DFT results

Co<sub>3</sub>FeP<sub>4</sub> in Pm by DFT (r2SCAN) => states at the Fermi level per eV per atom of its element (Fe 3d) 0.52, states at the Fermi level per eV per atom of its element (Co 3d) 0.50, states at the Fermi level per eV per atom of its element (P 3p) 0.13
RhCo<sub>3</sub>Te<sub>8</sub> in C2/m by r2SCAN+rVV10 => energy of formation -0.23 eV per atom
Cu4OF6 in P42/nmc by r2SCAN+U => field gradient Vzz (Cu) 22.4 ×10²¹ V/m², field gradient's asymmetry (Cu) 0.32, quadrupole coupling size (Cu) 119 MHz, highest NQR line (Cu) 60.5 MHz, field gradient Vzz (O) -0.79 ×10²¹ V/m², field gradient's asymmetry (O) 0.00
UPu2S5 in Pnma by DFT (r2SCAN) => states at Fermi level with spin-orbit coupling 0.50 per eV per atom